DFT results

[PET-OMat-S (machine-learned potential)] ScPd2Al3 (P6/mmm, No. 191): lowest zone-center optical phonon frequency (negative if imaginary) = -70.56 cm-1
[rVV10] NbMoSeTe3 (P3m1, No. 156), under biaxial strain of -1.5% in the (0001) plane: lowest zone-center optical phonon frequency (negative if imaginary) = 21.00 cm-1
[vdW-DF2] Sr2HgI4 (R-3m): lowest zone-center optical phonon frequency (negative if imaginary) = 14.66 cm-1
[PBEsol] LaYPt2 (Amm2, No. 38): lowest zone-center optical phonon frequency (negative if imaginary) = 66.95 cm-1, electron-phonon interaction constant lambda = 0.324, electron mean free path at 300 K = 7.623 nm
[PBEsol] Zr3GeO8 (I-42m, No. 121): lowest zone-center optical phonon frequency (negative if imaginary) = 135.3 cm-1, average lattice thermal conductivity at 300 K = 4.279 W/m-K, lattice contribution to the c-axis thermal conductivity at 300 K = 3.943 W/m-K, direction-averaged lattice contribution to the thermal conductivity at 300 K with every element isotopically pure = 4.304 W/m-K
[PET-OMAD-S (machine-learned potential)] chalcopyrite cadmium germanium diarsenide, [001], [110] shear strain component = +2.4%: lowest zone-center optical phonon frequency (negative if imaginary) = 39.68 cm-1
[SevenNet-l3i5 (machine-learned potential)] LaHg3Al (I4mm, No. 107): lowest zone-center optical phonon frequency (negative if imaginary) = 14.93 cm-1
[PBEsol] MgTi2W (P4/mmm, No. 123): lowest zone-center optical phonon frequency (negative if imaginary) = 159.2 cm-1